Computed values

crystal  case  method  remark  Al-C bond length in the transition state (breaking bond) [Å]  ν_imag of the transition state (magnitude, slab frozen) [cm-1]  net charge on the adsorbate at the saddle point (Bader partitioning) [e]  ZPE difference between transition state and initial state [eV]
Al(C2H5)2(a) → Al(C2H5)(a) + C2H5(a), RhAl(110), Al/Rh termination  -  rev-vdW-DF2  -  2.61  127  0.42  -0.05
Al(CH3)2ClI(a) → Al(CH3)ClI(a) + CH3(a), Al3Sc(111), Al/Sc termination  -  rev-vdW-DF2  a lower path, on which other bonds change too, may exist; the saddle is mainly another motion than the bond's breaking  2.71  80  -0.91  -0.03
reaction Al(CH2CHCH2)(N(CH3)2)2* → Al(N(CH3)2)2* + CH2CHCH2* on Al/Co-terminated CoAl(110)  -  rev-vdW-DF2  -  2.52  133  -0.38  -0.03
the reaction Al(CH3)3* → Al(CH3)2* + CH3* on Al/Ni-terminated NiAl(110) precovered with 2.4 acac per nm²  1.64 nm² cell, acac: acetylacetonate  rev-vdW-DF2  -  2.78  85  0.04  -0.03